When a free-standing (001) slab of polar orthorhombic (Pca21) Hf₀.₅Zr₀.₅O₂ with 6 cation layers (polar axis c, Hf and Zr in alternate planes, with 1 × (Cl⁻ added on the positive face and H⁺ added on the negative face) per 26 Å² cell) is calculated with r2SCAN+rVV10 (remark: not checked against measurements; rough, as the bare film leaves this phase), the E(products) − E(reactants) per pair of charges put on the faces when the bare slab takes up HCl is -1.394 eV.
We ran r2SCAN on r2SCAN+rVV10 geometries on a t-HfO₂ (112) slab in vacuum (P42/nmc, 8 cation layers) (indexed on a 3.6 × 3.6 × 5.2 Å cell, with 1 × (3 O replaced by 2 N) on each face per 36 Å² cell) (remark: not checked against measurements; the bare film is only metastable; it may have no barrier to the lower form; only metastable) and found that its reaction energy ΔE of the bare slab with NH₃, giving off H₂O, per 3 O removed and 2 N incorporated (ΔE < 0 favourable) is 4.216 eV.
We ran HSE06 on r2SCAN+rVV10 geometries on a free-standing (010) slab of polar orthorhombic (Pca21) ZrO₂ with 6 cation layers (polar axis c, with 1 × (O replaced by 2 F) on each face per 27 Å² cell) (remark: not checked against measurements; the bare film is only metastable) and found that its ΔE per O → 2 F exchange vs. the bare slab (HF in, H₂O out, negative if favorable) is -2.429 eV and its change in ionization potential relative to the bare film (from the bulk VBM, averaged over both surfaces) is 1.29 eV.
When a free-standing (001) film of 6 cation layers cut from θ (C2/m) Al2O3 (indexed on a 11.8 × 2.9 × 5.6 Å cell, 2×1 cell, with 3 H2O taken up on each face per 34 Å² cell) is calculated with r2SCAN on r2SCAN+rVV10 geometries (remark: the same calculation in r2SCAN+rVV10 missed its lab check), the E_ads per H₂O on the clean slab (negative if exothermic) is -1.828 eV.